1. diamond cubic Si (space group Fd-3m), B on Si's site next to a vacancy of Si, charge 0, spin 1/2, about Cs symmetry, nucleus: Si with 4 Si at 2.36 Å, 3.81 Å from the atom with the most spin: HSE06 (remark: the isotropic part lacks core polarization) eigenvalue of A(²⁹Si) closest to zero -21.9 MHz, intermediate-magnitude principal value of the ²⁹Si hyperfine tensor -22.8 MHz, ²⁹Si HF tensor principal value A_ii (largest in magnitude) -35.8 MHz
2. 4H-SiC (space group P63mc), O on C's site next to a vacancy of Si, 4H polytype, charge -1, spin 1/2, on the hexagonal site of C and the quasi-cubic site of Si, about C1 symmetry, nucleus: Si with 4 C at 1.83 to 1.90 Å, 1.83 Å from the atom with the most spin: HSE06 (remark: the isotropic part lacks core polarization) eigenvalue of A(²⁹Si) closest to zero 29.9 MHz, intermediate-magnitude principal value of the ²⁹Si hyperfine tensor 30.9 MHz, ²⁹Si HF tensor principal value A_ii (largest in magnitude) 33.2 MHz